1. aqueous oxidation of the Si-H bond of SiH(NH2)2-H (a cluster model of hydrogen-rich nitride or polysilazane) by peracetic acid, 3 further explicit waters, etchant at 1 mol/L, multistep oxidation: LC-ωPBE-D3(BJ)/SMD//B3LYP-D4 (remark: this method missed its lab check; probably overstates the barrier, as another protonated group would leave first) Gibbs energy barrier at 25 °C (largest rise from the reactants or any minimum reached first) 75.8 kJ/mol, log10 of the Eyring rate per bond in s⁻¹ (25 °C, 1 mol/L of etchant) -0.5
2. aqueous cleavage of the Ge-Ge bond of GeH-Ge at a corner of a ten-atom germanium cage capped with H, as on a (111) face (a cluster model of germanium), by OH⁻, 3 further explicit waters, etchant at 1 mol/L, direct path with no adduct: PBE0-D3(BJ)/SMD//B3LYP-D4 (remark: this method missed its lab check; ωB97M-V's barriers for Ge and SiGe are far above those from measured etch rates) Gibbs energy barrier at 25 °C (largest rise from the reactants or any minimum reached first) 123.4 kJ/mol, log10 of the Eyring rate per bond in s⁻¹ (25 °C, 1 mol/L of etchant) -8.8